First-principles data

At the DFT (r2SCAN) level, Al4 Ta1 Ti1 in Cmcm, orthorhombic shows a density of states within about 0.4 eV of the Fermi level of 0.413 states/eV per atom.